4H-SiC (space group P63mc), Al on Si's site next to F on C's site, in its lowest form at each charge by HSE06 (remark: not checked against measurements) → P_min (q = +2, EF at VBM), lowest principal value of the elastic dipole tensor Pij (P > 0 for expansion) 4.8 eV, intermediate principal double-force moment of the defect (elastic dipole, positive = expansive), charge +2, Fermi level at the top of the valence band 10.0 eV, most positive principal value of the elastic dipole tensor for charge state +2, Fermi level pinned at the VBM (positive for an expansive defect) 13.8 eV